Formula & Symmetry & System & Functional & Result \\
\hline
AgGaMg2Te4 & I-42m, No. 121 & Bi_Te & the study of a defect (r²SCAN+rVV10, against HSE06's band edges) & energy of formation of the defect with the Fermi energy at the gap centre, in the growth limit that favours it 1.87 eV \\
As4Mo3Ti & Pm, No. 6 & - & r²SCAN+rVV10 & bulk modulus K 164 GPa \\
Ba6S8Zr & Fm-3m, No. 225 & - & r²SCAN+rVV10 & bulk modulus K 45 GPa \\
BaSr2I6 & C2/c & - & r²SCAN+rVV10 & bulk modulus K 18 GPa \\